Calculated properties

With transition-state theory on rev-vdW-DF2//r2SCAN+rVV10, we obtain for the etch step (*O)GeF3 + H2O(g) → *OH + GeF3(OH)(g) (H2O breaking the last Ge-O back bond; once the site has reacted with 2 HF; Ge in place of the reacting Si atom; the site also has a dative bond to *OH) on OH-terminated SiO$_2$(101) (α-cristobalite, single silanols, 4.9 OH nm⁻²) (cell area 1.63 nm²) (remark: r2SCAN+rVV10 missed its lab check on barriers; the products lie above the transition state) a base-10 logarithm of the reaction rate in s⁻¹ per unoccupied site, starting from the gaseous reactant at 1 Torr and 250 °C of -0.1, a base-10 logarithm of the reaction rate in s⁻¹ per unoccupied site, starting from the gaseous reactant at 1 Torr and 600 °C of 0.5, a log10 of the rate constant in s⁻¹ for reaction from the adsorbed state at 25 °C of -2.0, a log10 of the rate constant in s⁻¹ for reaction from the adsorbed state at 250 °C of 4.5 and a log10 of the rate constant in s⁻¹ for reaction from the adsorbed state at 600 °C of 8.0. With transition-state theory on RPBE//r2SCAN+rVV10, we obtain for the etch step (*Ge)SiH2F + H2O(g) → *GeH + SiH2F(OH)(g) (H2O breaking the last Si-Ge back bond) on Ge(111), with one H on each top Ge atom (1.25 nm² cell) (remark: r2SCAN+rVV10 missed its lab check on barriers) a base-10 logarithm of the reaction rate in s⁻¹ per unoccupied site, starting from the gaseous reactant at 1 Torr and 25 °C of -17.3, a base-10 logarithm of the reaction rate in s⁻¹ per unoccupied site, starting from the gaseous reactant at 1 Torr and 250 °C of -9.3 and a base-10 logarithm of the reaction rate in s⁻¹ per unoccupied site, starting from the gaseous reactant at 1 Torr and 600 °C of -5.0. Calculations on the reaction Si-H* + HfCl4 → Si-Cl* + HfHCl3 (ligand's swap with surface hydrogen) on Si(100)-(2×1) with H-Si-Si-H surface dimers (1.18 nm² supercell) with transition-state theory on rev-vdW-DF2//r2SCAN+rVV10 (remark: not checked against measurements; the products lie above the transition state) yield a log₁₀ of the rate of crossing the barrier from the gas, per free site, in s⁻¹, at p = 1 Torr and T = 100 °C of -9.4, a log₁₀ of the rate of crossing the barrier from the gas, per free site, in s⁻¹, at p = 1 Torr and T = 200 °C of -7.3, a log₁₀ of the rate of crossing the barrier from the gas, per free site, in s⁻¹, at p = 1 Torr and T = 300 °C of -5.9, a log₁₀ of the rate of crossing the barrier from the gas, per free site, in s⁻¹, at p = 1 Torr and T = 400 °C of -4.9, a log10 of the rate constant in s⁻¹ from the adsorbed state at 100 °C of -2.5 and a log10 of the rate constant in s⁻¹ from the adsorbed state at 200 °C of 0.5. With transition-state theory on r2SCAN+rVV10, we obtain for the reaction SiH2Cl2(g) → SiHCl2* + H* (dissociative adsorption) at the two atoms of one dimer (bare Ge and bare Ge) on otherwise H-covered Si(001) with a (2×1) reconstruction (2.36 nm² supercell) (remark: this method missed its lab check on barriers) a log₁₀ of the rate of crossing the barrier from the gas, per free site, in s⁻¹, at p = 1 Torr and T = 400 °C of 0.6, a log₁₀ of the rate of crossing the barrier from the gas, per free site, in s⁻¹, at p = 1 Torr and T = 600 °C of 0.8, a log₁₀ of the rate of crossing the barrier from the gas, per free site, in s⁻¹, at p = 1 Torr and T = 800 °C of 1.0, a log₁₀ of the rate of crossing the barrier from the gas, per free site, in s⁻¹, at p = 1 Torr and T = 1000 °C of 1.2, a log10 of the rate constant in s⁻¹ from the adsorbed state at 400 °C of 8.7 and a log10 of the rate constant in s⁻¹ from the adsorbed state at 600 °C of 9.4. Calculations on the etch step (*C)3SiH + CH3(g) → (*C)3Si• + CH4(g) (CH3• taking H) on 4H-SiC(0001) surface with each topmost Si atom terminated by one H atom (cell area 0.98 nm²) with transition-state theory on HSE06-D3(BJ)//r2SCAN+rVV10 with a CCSD(T) cluster correction (remark: this method missed its lab check on barriers; on the hexagonally stacked one of this polytype's two terraces; semilocal DFT tends to lower or remove radicals' barriers) yield a base-10 logarithm of the reaction rate in s⁻¹ per unoccupied site, starting from the gaseous reactant at 1 Torr and 25 °C of 0.5, a base-10 logarithm of the reaction rate in s⁻¹ per unoccupied site, starting from the gaseous reactant at 1 Torr and 250 °C of 2.2 and a base-10 logarithm of the reaction rate in s⁻¹ per unoccupied site, starting from the gaseous reactant at 1 Torr and 600 °C of 3.3. With transition-state theory on r2SCAN+rVV10, we obtain for the reaction N-Si(SiCl3)Cl2* + H → N-Si(SiCl3)Cl* + HCl (ligand's removal by a hydrogen atom; following N-H* + Si2Cl6 → N-Si(SiCl3)Cl2* + HCl; the grafted Si is bonded to one NH of the surface; SiCl3 = trichlorosilyl) on β-Si$_3$N$_4$(0001) surface with 6.0 NH$_2$/nm² and 6.0 NH/nm² (1.50 nm² supercell) (remark: not checked against measurements) a log₁₀ of the rate of crossing the barrier from the gas, per free site, in s⁻¹, at p = 1 Torr and T = 100 °C of -0.7, a log₁₀ of the rate of crossing the barrier from the gas, per free site, in s⁻¹, at p = 1 Torr and T = 200 °C of 0.6, a log₁₀ of the rate of crossing the barrier from the gas, per free site, in s⁻¹, at p = 1 Torr and T = 300 °C of 1.4 and a log₁₀ of the rate of crossing the barrier from the gas, per free site, in s⁻¹, at p = 1 Torr and T = 400 °C of 2.0. With transition-state theory on rev-vdW-DF2//r2SCAN+rVV10, we obtain for the reaction SiH4(g) → SiH3* + H* (dissociative adsorption; SiH3 goes to the As atom and H to the Ga atom) at two bonded surface atoms (bare Ga and bare As) on clean GaAs(110) (1.35 nm² cell) (remark: r2SCAN+rVV10 missed its lab check on barriers; a lower path may exist) a log₁₀ of the rate of crossing the barrier from the gas, per free site, in s⁻¹, at p = 1 Torr and T = 400 °C of -4.1, a log₁₀ of the rate of crossing the barrier from the gas, per free site, in s⁻¹, at p = 1 Torr and T = 550 °C of -2.7, a log₁₀ of the rate of crossing the barrier from the gas, per free site, in s⁻¹, at p = 1 Torr and T = 700 °C of -1.7, a log10 of the rate constant in s⁻¹ from the adsorbed state at 400 °C of 3.3 and a log10 of the rate constant in s⁻¹ from the adsorbed state at 550 °C of 4.9. Calculations on the reaction GaCH3(g) + H* → GaH(CH3)* (insertion in a surface bond) at a surface Ga atom on hydrogen-covered GaN(0001) (H on 3 of every 4 surface atoms, 1.05 nm² slab cell) with transition-state theory on RPBE//r2SCAN+rVV10 (remark: not checked against measurements) yield a log₁₀ of the rate of crossing the barrier from the gas, per free site, in s⁻¹, at p = 1 Torr and T = 700 °C of 2.1, a log₁₀ of the rate of crossing the barrier from the gas, per free site, in s⁻¹, at p = 1 Torr and T = 900 °C of 2.1, a log₁₀ of the rate of crossing the barrier from the gas, per free site, in s⁻¹, at p = 1 Torr and T = 1100 °C of 2.2, a log10 of the rate constant in s⁻¹ from the adsorbed state at 700 °C of 5.9, a log10 of the rate constant in s⁻¹ from the adsorbed state at 900 °C of 7.1 and a log10 of the rate constant in s⁻¹ from the adsorbed state at 1100 °C of 8.0.